Simulation summary

1. Hf$_{15}$TiO$_9$N$_{15}$ (space group R3, rhombohedral): r2SCAN crystal density 10.16 g/cm3, formation energy with respect to competing phases 41 meV per atom, cohesive energy (E$_{coh}$) 7.44 eV per atom
2. PbTi$_2$O$_6$ (space group P-31m, trigonal): r2SCAN+rVV10 crystal density 6.50 g/cm3, cohesive energy (E$_{coh}$) 5.92 eV per atom
3. α-B$_2$O$_3$ (space group P3$_1$21, trigonal): r2SCAN crystal density 2.53 g/cm3, formation energy with respect to competing phases -1553 meV per atom, cohesive energy (E$_{coh}$) 6.72 eV per atom [lab value: density 2.56 g/cm³ (B2O3-I (hexagonal)), cohesive energy 6.4718 eV per atom (hexagonal, 0 K)]
4. Ag$_4$Si$_5$O$_{12}$ (space group I-4, tetragonal): r2SCAN crystal density 2.62 g/cm3, formation energy with respect to competing phases 87 meV per atom, cohesive energy (E$_{coh}$) 5.40 eV per atom
5. LaNbO$_4$ (space group I4$_1$/a, tetragonal): r2SCAN crystal density 5.78 g/cm3, formation energy with respect to competing phases -83 meV per atom, cohesive energy (E$_{coh}$) 7.04 eV per atom [lab value: LaNbO4 (monoclinic, C2/c): density 5.906 g/cm³ (powder, X-ray density, XRD unit cell)]
6. Nb3Mo3TlIn2B6 (space group Immm): r2SCAN+rVV10 crystal density 8.38 g/cm3, formation energy with respect to competing phases 36 meV per atom, cohesive energy (E$_{coh}$) 6.12 eV per atom, density of states at the Fermi energy 0.36 per eV per atom
7. Na$_2$Pt$_3$P (space group R-3m, rhombohedral): r2SCAN crystal density 11.25 g/cm3, formation energy with respect to competing phases 9 meV per atom, cohesive energy (E$_{coh}$) 4.34 eV per atom, density of states at the Fermi energy 0.28 per eV per atom
8. GeSiH2Cl2 (space group Pmmn): r2SCAN crystal density 2.00 g/cm3, formation energy with respect to competing phases 104 meV per atom, cohesive energy (E$_{coh}$) 3.14 eV per atom
9. NaSi$_3$As$_3$ (space group P6$_3$/m, hexagonal): r2SCAN+rVV10 crystal density 2.89 g/cm3, formation energy with respect to competing phases 36 meV per atom, cohesive energy (E$_{coh}$) 3.76 eV per atom
10. MgPdTeO6 (space group P42nm): r2SCAN crystal density 6.06 g/cm3, formation energy with respect to competing phases 12 meV per atom, cohesive energy (E$_{coh}$) 4.12 eV per atom
11. Si2P3H (space group Cmc21): r2SCAN crystal density 2.30 g/cm3, cohesive energy (E$_{coh}$) 3.75 eV per atom
12. Pt$_3$PbSn$_5$ (space group Imm2, orthorhombic): PBEsol crystal density 11.19 g/cm3, formation energy with respect to competing phases 35 meV per atom, density of states at the Fermi energy 0.36 per eV per atom
13. YPd$_4$HgCd (space group Cmmm, orthorhombic): LDA crystal density 11.85 g/cm3, formation energy with respect to competing phases 29 meV per atom, density of states at the Fermi energy 0.18 per eV per atom
14. LuOF (space group P4/nmm, tetragonal): r2SCAN crystal density 9.21 g/cm3, formation energy with respect to competing phases 38 meV per atom, cohesive energy (E$_{coh}$) 6.79 eV per atom
15. MnCr$_2$O$_6$ (space group P4$_2$/mnm, tetragonal): r2SCAN crystal density 5.03 g/cm3, formation energy with respect to competing phases 17 meV per atom, cohesive energy (E$_{coh}$) 5.14 eV per atom, density of states at the Fermi energy 0.13 per eV per atom
16. Ba$_3$ZnO (space group Pnma, orthorhombic): r2SCAN crystal density 5.10 g/cm3, formation energy with respect to competing phases 29 meV per atom, cohesive energy (E$_{coh}$) 3.25 eV per atom, density of states at the Fermi energy 0.41 per eV per atom